Calculated properties

Within DFT (PBEsol), orthorhombic Ti2ZrNbSi8 (Amm2) is found to have a V/N of 15 Å³ per atom. hexagonal Sn2WZrS4 (P-6m2) (+1.5% (0001) biaxial strain) was studied in rev-vdW-DF2, where its density of states within about 0.2 eV of the Fermi energy equals 0.345 states/eV per atom, its strain energy equals 4.999 meV atom⁻¹ and its mean biaxial stress (tension positive) equals 2.493 GPa. Within DFT (r2SCAN), hexagonal ordered Hg0.5Zn0.5S (P63mc) is found to have an electron effective mass of 0.10 m_e. trigonal ordered Ta0.5Nb1.5Mo (P-3m1) (under +1.5% shear between [0001] and [1-100]) was studied in DFT (PBEsol), where its density of states within about 0.2 eV of the Fermi energy equals 0.842 states/eV per atom, its strain energy equals 0.738 meV atom⁻¹ and its shear stress σs equals 0.988 GPa. A sheet of Al5Ga3Te4Se4 (+1.6% biaxial strain in its plane) was studied in DFT (PBE) (remark: doubtful), where its electron affinity χ equals 3.8 eV. tetragonal Zr2SrBaO6 (P4/mmm) (+2.4% uniaxial deformation along [001]) was studied in TPSS, where its calculated min. direct gap equals 3.302 eV. orthorhombic Sn2GeSiSe8 (Cmm2) was studied in HSEsol, where its calculated band gap equals 0.0 eV. RuNiAl3 (I4mm) was studied in DFT (PBE), where its formation energy per atom equals -0.6 eV per atom.